Task: estimate the DFT-PBE result for TiTaNbAl9 [Cm] (remark: doubtful: it includes the strain energy of another functional's geometry).
Answer: energy relative to the composition-weighted average of TiNb2Al9 and TiTa2Al9 in their C2/m forms -0.405 meV/atom